DFT results

HSE06 ΔSCF on r2SCAN geometries predicts that an O atom (neighbours Ga at 1.90 Å (which has 4 O), Zn at 1.95 Å (4 O), In at 2.18 Å (5 O), In at 2.36 Å (6 O); 2.63 Å from the defect) at an O vacancy (charge 0; the missing O was bonded to 1 In, 1 Ga and 2 Zn; nearest metals Ga at 1.5 Å, Zn at 1.5 Å, In at 2.2 Å, Zn at 2.5 Å and Zn at 3.6 Å) in a-InGaZnO4 cooled at a rate of 3 × 10¹² K/s (remark: not checked against measurements; a learned potential made the glass) has an EB(O 1s) − ⟨EB(O 1s, defect-free film)⟩ of 0.38 eV.